Calculations on an O atom (bonded to 1 In and 2 Ga; 3.08 Å from the defect) at an O vacancy holding one H (charge +1; as H on metal; the missing O was bonded to 1 In and 2 Ga; nearest metals Ga at 1.8 Å, In at 2.2 Å, Ga at 2.5 Å, Ga at 3.4 Å and Ga at 3.8 Å) in amorphous 2:3:1 indium-gallium-zinc oxide with DFT-r2SCAN (remark: such values missed their lab check; a learned potential made the glass) yield a C_Q (e²qQ/h) of ¹⁷O of 5.42 MHz and a η (EFG) of 0.71. With DFT-r2SCAN, we obtain for an O atom (bonded to 1 In, 1 Ga and 1 Zn; 2.71 Å from the defect) at interstitial H (charge -1; as H on metal; nearest metals Ga at 1.6 Å, Zn at 2.1 Å, In at 2.8 Å, Zn at 3.0 Å and Zn at 3.2 Å) in amorphous In-Ga-Zn oxide (In:Ga:Zn = 1:2:1) (remark: such values missed their lab check; a learned potential made the glass; usually not the lowest form at this charge) a C_Q (e²qQ/h) of ¹⁷O of 5.00 MHz and a η (EFG) of 0.30. With DFT-r2SCAN, we obtain for an O atom (bonded to 1 In, 1 Ga and 1 Zn; to 2 In, 1 Ga and 1 Zn without the defect; 2.51 Å from the defect) at an O vacancy (charge +2; the missing O was bonded to 1 Ga and 3 Zn; nearest metals Zn at 2.2 Å, Ga at 2.2 Å, Zn at 2.2 Å, Zn at 2.6 Å and Ga at 3.2 Å) in amorphous In-Ga-Zn oxide (In:Ga:Zn = 2:1:3) (remark: such values missed their lab check; a learned potential made the glass; includes a lasting rearrangement of the glass) a C_Q (e²qQ/h) of ¹⁷O of -3.12 MHz and a η (EFG) of 0.86. With DFT-r2SCAN, we obtain for an O atom (bonded to 3 Ga at 1.85 to 1.89 Å) (the higher in coupling of 2 such) in amorphous Ga₂O₃ (a-Ga₂O₃) (quenched, defect-free, sample ID 7) (remark: such values missed their lab check; a learned potential made the glass) a C_Q (e²qQ/h) of ¹⁷O of 5.70 MHz and a η (EFG) of 0.39. With DFT-r2SCAN, we obtain for an O atom (bonded to 3 In; 3.49 Å from the defect) at an O vacancy (charge +2; the missing O was bonded to 3 In; nearest metals In at 1.9 Å, In at 2.1 Å, In at 3.0 Å, In at 3.6 Å and In at 3.7 Å) in amorphous In-Zn oxide (In:Zn = 5:1) (remark: such values missed their lab check; a learned potential made the glass; includes a lasting rearrangement of the glass) a C_Q (e²qQ/h) of ¹⁷O of 5.98 MHz and a η (EFG) of 0.47. With LAK on r2SCAN geometries, we obtain for an O atom (bonded to 2 In, 1 Ga and 1 Zn; 3.03 Å from the defect) at an O vacancy holding one H (charge -1; as H on metal; the missing O was bonded to 3 In and 1 Ga; nearest metals In at 1.8 Å, Ga at 1.9 Å, In at 2.4 Å, In at 2.8 Å and In at 3.4 Å) in amorphous 10:1:1 indium-gallium-zinc oxide (remark: such values missed their lab check; a learned potential made the glass; it may ionize in a larger cell; metals trap two of the electrons, and in HSE06 such forms are almost never as stable as charge +1) a C_Q (e²qQ/h) of ¹⁷O of 2.99 MHz. Calculations on an O atom (bonded to 3 In and 1 Zn at 2.04 to 2.28 Å) (the higher in coupling of 2 such) in amorphous In-Zn mixed oxide with a molar In-to-Zn ratio of 2:1 (quenched, defect-free, sample ID 7) with HSE06 on r2SCAN geometries (remark: such values missed their lab check; a learned potential made the glass) yield a C_Q (e²qQ/h) of ¹⁷O of 2.69 MHz. Calculations on an O atom (bonded to 2 In and 1 Zn; 2.50 Å from the defect) at interstitial H (charge +1; as a hydroxyl; nearest metals Zn at 2.3 Å, Ga at 2.5 Å, In at 2.6 Å, In at 3.4 Å and In at 3.4 Å) in amorphous 4:1:1 indium-gallium-zinc oxide with HSE06 on r2SCAN geometries (remark: such values missed their lab check; a learned potential made the glass; includes a lasting rearrangement of the glass) yield a C_Q (e²qQ/h) of ¹⁷O of 3.87 MHz. Calculations on an O atom (bonded to 2 In and 1 Ga; 3.91 Å from the defect) at interstitial H (charge -1; as H on metal; nearest metals Zn at 1.8 Å, In at 1.9 Å, Ga at 2.9 Å, Zn at 2.9 Å and In at 3.1 Å) in amorphous 1:4:1 indium-gallium-zinc oxide with LAK on r2SCAN geometries (remark: such values missed their lab check; a learned potential made the glass; usually not the lowest form at this charge) yield a C_Q (e²qQ/h) of ¹⁷O of 4.89 MHz. With HSE06 on r2SCAN geometries, we obtain for an O atom (bonded to 2 In and 1 Ga; 3.06 Å from the defect) at an O vacancy holding one H (charge -1; as H on metal; the missing O was bonded to 2 In, 1 Ga and 1 Zn; nearest metals Ga at 2.1 Å, In at 2.1 Å, Zn at 2.5 Å, In at 2.5 Å and In at 3.6 Å) in amorphous 3:2:1 indium-gallium-zinc oxide (remark: such values missed their lab check; a learned potential made the glass; metals trap two of the electrons, and in HSE06 such forms are almost never as stable as charge +1; includes a lasting rearrangement of the glass) a C_Q (e²qQ/h) of ¹⁷O of 5.50 MHz. Calculations on an O atom (bonded to 4 In; to 3 In without the defect; 3.82 Å from the defect) at interstitial H (charge +1; as a hydroxyl; nearest metals Ga at 2.3 Å, Ga at 2.5 Å, In at 2.7 Å, In at 2.8 Å and Ga at 3.3 Å) in amorphous In-Ga mixed oxide with a molar In-to-Ga ratio of 1:1 with HSE06 on r2SCAN geometries (remark: such values missed their lab check; a learned potential made the glass; includes a lasting rearrangement of the glass; the sign means little, as η is near 1) yield a C_Q (e²qQ/h) of ¹⁷O of 2.59 MHz. With DFT-r2SCAN, we obtain for an O atom (bonded to 2 Ga and 2 Zn at 1.94 to 2.05 Å) in amorphous Ga-Zn mixed oxide with a molar Ga-to-Zn ratio of 1:2 (quenched, defect-free, sample ID 5) (remark: such values missed their lab check; a learned potential made the glass) a C_Q (e²qQ/h) of ¹⁷O of 3.02 MHz and a η (EFG) of 0.58.